Computed values

DFT (r2SCAN) run on Sr2RhZn2 in C2/m (remark: metallic, and in good metals electrons carry most of the heat) finished: bulk over shear modulus = 2.22, longitudinal sound speed = 3.43 km/s, transverse sound speed = 1.82 km/s, mean sound speed = 2.03 km/s, Debye temperature = 205 K, minimum lattice thermal conductivity = 0.45 W/(m K)
DFT (r2SCAN) run on monoclinic AmKO4 in C2/c finished: electron mass (along b) = 1.4 m_e, electron mass (along c) = 5.1 m_e